First-principles data

Hf1 Na2 O7 Si2 (No. 2) | r2SCAN | phononic thermal conductivity κ_ph parallel to the crystallographic a axis at 300 K from the BTE at the r2SCAN level 2.16 W m⁻¹ K⁻¹ | b-axis κ_l at T = 300 K obtained by solving the BTE with the r²SCAN functional 2.01 W m⁻¹ K⁻¹ | phonon thermal conductivity along the c axis at 300 K from r2SCAN Boltzmann transport calculations 1.93 W m⁻¹ K⁻¹ | Λ_50 at 300 K (phonon BTE, r2SCAN) 12.3 nm | r2SCAN-BTE orientationally averaged lattice thermal conductivity at 300 K in the isotopically pure limit 2.05 W m⁻¹ K⁻¹ | Γ_4ph/Γ_total of heat-carrying phonons at 300 K (r2SCAN, BTE) 16.7 %
Ga2 Ge1 Mg1 N4 (No. 31), temperature: 300 | HSE06 | lattice contribution to the thermal conductivity at 300 K, maximum over all directions (Boltzmann transport, HSE06) 97.49 W m⁻¹ K⁻¹ | average lattice thermal conductivity without isotope scattering at 300 K from the Boltzmann transport equation using HSE06 102.82 W m⁻¹ K⁻¹ | fractional four-phonon scattering rate Γ_4/Γ_tot of heat-carrying phonons at 300 K from the HSE06 Boltzmann transport equation (BTE) 2.5 % | mean free path above which phonons carry half of the heat at 300 K (Boltzmann transport, HSE06) 446.4 nm | lattice contribution to the a-axis thermal conductivity at 300 K (HSE06 + BTE) 95.86 W m⁻¹ K⁻¹ | lattice thermal conductivity along the b axis at 300 K from the Boltzmann transport equation with HSE06 93.30 W m⁻¹ K⁻¹
orthorhombic molybdenum(VI) fluoride | r2SCAN+rVV10 | E_f -2.7 eV/atom
In2 Pd8 Te1(001) slab (No. 123) | r2SCAN | γ_surf 1.0 J/m^2
Mn1 O4 Pd1 (No. 14) | r2SCAN | frequency of the lowest Γ-point optical mode 177 cm⁻¹
Ag3 S4 Si1 (No. 31), spin-orbit: if heavy | anisotropic Eliashberg theory in r2SCAN | superconducting transition temperature from anisotropic Eliashberg theory in r2SCAN, including any correction for spin-orbit coupling 3.1 K
H4 Pd1 Pr1 (No. 63) | HSE06 | E_f -0.5 eV/atom
orthorhombic perovskite strontium zirconium trioxide (No. 62) | r2SCANh | total magnetic moment per atom 0.0 μ_B/atom
vanadium fluorophosphate (V(PO₄)F) (No. 15) | r2SCAN+rVV10 | D_calc 3.47 g/cm³ | E_compound − E_competing phases -7 meV/atom | E_coh per atom 5.59 eV/atom
Zn2TeS (R3m) | HSE06 | calculated smallest direct gap 1.29 eV
orthorhombic calcium zirconium trioxide (No. 62) | r2SCAN+rVV10 | E_f -3.7 eV/atom; vs measured: formation enthalpy -1765.2 kJ/mol (298 K)
rhombohedral BiAlO3 (R3c) | DD-r2SCANH with spin-orbit coupling | offset of the lowest direct gap above the band gap computed with DD-r²SCANH 0.02 eV
Au1 Tl8(310) slab (No. 139) | PBEsol | work function φ 3.7 eV
B2 Li2 Na2 O5 (No. 63) | r2SCAN | E_f -2.4 eV/atom
Ga1 Na1 O8 W2 (No. 15) | HSE06 | calculated smallest direct gap 6.20 eV | D_calc 5.43 g/cm³ | E_compound − E_competing phases 22 meV/atom
Ge4 Sc2 Ti3 (No. 14) | r2SCAN | E_f -0.9 eV/atom